r2SCAN+U run on BaNiCr2O8 (R-3) finished: magnetisation = 0.15 T
r2SCAN run on ordered YIn₀.₅Al₀.₅ (Amm2, no. 38) finished: magnetisation = 0.056 T, spin polarisation at Fermi level = 37 %
r2SCAN+U run on NaNi(CO₃)₂ (R3̄, no. 148) finished: magnetisation = 0.11 T, spin polarisation at Fermi level = 100 %
r2SCAN run on VFe3 (Fm-3m) finished: magnetisation = 1.31 T, spin polarisation at Fermi level = 26 %